Simulation summary

InAlRaTe4 [I222], -1.2% strain applied along the [100] axis; HSE06 hybrid DFT; maximum first-shell Ra–neighbour separation r_max: 3.727 Å; average transverse strain: 0.317 %